Simulation summary

When helium trapped by the scandium vacancy in cubic ScAl (Pm-3m, No. 221) is calculated with RPBE on rescaled r2SCAN geometries (remark: not checked against measurements), the log10 of the vacancies per host atom needed to trap half of the He (100 °C) is -24.1, the log10 of the vacancies per host atom needed to trap half of the He (400 °C) is -13.4 and the log10 of the vacancies per host atom needed to trap half of the He (800 °C) is -8.5. We ran vdW-DF2 on SiH(NMe2)3 adsorbed on W(110), with half a layer of O in threefold hollows (2×1) (coverage 0.88 per nm², reacted: split into SiC6H18N3 (on O) and H (on W), 1 Si-H bond opened) (remark: not checked against measurements; other products may be lower) and found that its reactive adsorption energy from the gas (negative if exothermic) is -1.10 eV. We ran r²SCAN on Cd on Ga's site next to Zn on Ga's site in wurtzite GaN (P63mc) (net spin 2 μB at charge 0 and 1 μB at charge -1) (remark: depends on the cell's size; such barriers missed their lab check, and real ones can be far lower) and found that its Marcus capture barrier (hole capture at charge -1) is 0.00 eV. When antipolar orthorhombic (Pbca) Hf0.5Zr0.5O2 with Al on 6.25% of the cation sites, Ti on 3.12% of the cation sites and compensating vacancies on 1.56% of the O sites (stress-free, one quasi-random Zr15Hf14Al2TiO63 cell) is calculated with r2SCAN+rVV10, the volume per cation site is 32.69 Å³. We ran DD-PBE0 on HSE06 geometries on a magnesium substitutional on titanium adjacent to a vacant oxygen site in antiferrodistortive SrTiO3 (charge +1, spin 1/2, on the O site with 4 Sr and 2 Ti at a mean 2.49 Å, about C1 symmetry, nucleus: Mg with 5 O at 1.94 to 2.01 Å, part of the defect, 4.21 Å from the atom with the most spin) (remark: this charge is never the stable one; some of the distortion may be the host's own) and found that its quadrupole coupling eQVzz/h of ²⁵Mg is 9.77 MHz and its net spin on the atom (in its Voronoi cell) is 0.000 electrons. When Ru(dmpd) adsorbed on Ru(10-15) precovered with 13.3 O per nm² (1.35 nm² cell, dmpd: 2,4-dimethylpentadienyl) is calculated with optB88-vdW//rev-vdW-DF2 (remark: the same calculation in rev-vdW-DF2 missed its lab check on clean surfaces; the search may have missed a lower arrangement of the layer; it binds differently on the clean surface), the change in adsorption energy from the clean surface (positive if weaker) is 1.69 eV. We ran r²SCAN on substitutional N on the O site near the interface of Al2O3 on Al0.25Ga0.75N(0001) (2.9 Å into the amorphous Al2O3 from interface 2, the N face, (000-1), of Al0.25Ga0.75N against Al2O3, at a site bonded to 3 Al, Fermi level at the VBM of Al0.25Ga0.75N, against N2 molecules and O2 molecules) (remark: one site in one model; not checked against measurements) and found that its formation energy (charge 0) is 5.62 eV and its formation energy (charge -1) is 6.97 eV. We ran PBEsol (partly with r2SCAN force constants) + T-matrix on an aluminum interstitial in GaAs (q = +1) (remark: not checked against measurements; the defect's scattering is probably a little low; a charged defect's resonance can depend on the cell's size) and found that its lowest resonant phonon-scattering frequency (sharp or broad, from the scattering phase shifts) is 3.6 THz. We ran r2SCAN+rVV10 on one H2 molecule on free-standing monolayer 1H-WS2 with a vacancy of one W and three of its S neighbours (cut from the upper face) (remark: r2SCAN+rVV10 missed its lab check on the few such cases measured; the defect has reconstructed, with an atom moved to another site; one such state, which may not be the lowest) and found that its energy relative to the free gas (dissociated and chemisorbed) is -0.38 eV. When V_O near the SiO2/Al0.25Ga0.75N interface on the polar faces of Al0.25Ga0.75N (a-SiO2, 1.4 Å from interface 1 on metal-polar Al0.25Ga0.75N(0001), 1 Ga + 2 Si nearest neighbours) is calculated with HISS (remark: one site in one model; includes a wider rearrangement of the stack; not converged with the cell's size; the same calculation in HSE06 missed its lab check), the transition level above valence band of Al0.25Ga0.75N (+2/0) is 3.32 eV and the transition level above valence band of Al0.25Ga0.75N (0/-2) is 3.90 eV. We ran PBEsol on HSE06 geometries on a niobium substitutional on aluminum in α-Al2O3 (charge +1, spin 1/2, about C1 symmetry, nucleus: Al with 6 O at 1.85 to 1.98 Å, 3.59 Å from the atom with the most spin) and found that its quadrupole coupling eQVzz/h of ²⁷Al is 1.66 MHz and its net spin on the atom (in its Voronoi cell) is 0.004 electrons. When BAs (F-43m) with Mg on 3.12% of the B sites (1.1×10²¹ cm⁻³) (periodic array of neutral dopants, at the undoped r2SCAN lattice, no spin-orbit coupling) is calculated with r²SCAN (remark: not checked against measurements), the spectral weight kept by the unfolded band (at the Fermi surface) is 64 %, the share of the band on Mg (at the Fermi surface) is 2.7 % and the share of the band on the replaced atom before doping (at the Fermi surface) is 1.4 %. We ran RPBE//rev-vdW-DF2 on adsorbed HCOO on Mo(110) with preadsorbed C6H6 at 1.7 per nm² (slab area 1.75 × 10⁻¹⁴ cm² per cell) (remark: the same calculation in rev-vdW-DF2 missed its lab check on clean surfaces; the clean surface's cell may differ in width) and found that its change in adsorption energy from the clean surface (positive if weaker) is 0.14 eV. When subsurface fluorine occupying an interstitial position in Si-terminated Mo3Si(110) (most favorable subsurface site in the top 2.15 Å for the most weakly adsorbed atom at a coverage of 10.3 F atoms per nm² (7 per supercell), the rest left on the surface) is calculated with rev-vdW-DF2, the largest displacement of a host atom (in the cell, from all its F atoms together) is 0.47 Å and the strain energy of the host lattice (in the cell, from all its F atoms together) is 3.46 eV. We ran HSE on interstitial H atom in the vicinity of the a-ZrO2/a-Al2O3 interface (site in a-Al2O3 at 4.7 Å from interface no. 2, bound to 1 O in the +1 state and to 2 Al in the -1 state, Fermi energy at the a-ZrO2 valence band edge, vs. H2 molecules) (remark: one site in one model; not checked against measurements) and found that its formation energy (charge 0) is 2.44 eV and its formation energy (charge -1) is 4.67 eV. We ran RPBE on tin at the Σ9 (221)[1-10] symmetric tilt grain boundary in fcc rhodium (0.87 nm² per solute atom) (remark: only its sign in r2SCAN was checked against measurements) and found that its Rice-Wang change in the work of separation per solute atom (negative if embrittling) (solute left where the cleavage finds it) is -0.79 eV.